formula & case & functional & remark & lower limit of log10 of the uptake rate on bare Si over that on Si3N4 (600 °C) & upper limit of log10 of the uptake rate on bare Si over that on Si3N4 (600 °C) \\
\hline
bare Si(100), with buckled dimers (p(2×2)) versus amorphous Si3N4 with 4.3 NH2 and 4.3 NH per nm² & initial uptake of SiH4 with no inhibitor, precursor at 10 Pa & transition-state theory on rev-vdW-DF2//r²SCAN+rVV10 (no better than guessing on published processes) & this method missed its lab check on sticking probabilities; first steps on ideal surfaces, not a film's selectivity; one patch of a glass that a learned potential made; the limits are for a further step that takes 1 s or no time; the slab has a lower form; this approach missed its lab check on selectivity; uptake on Si3N4 may be too low & 6.4 & 7.9 \\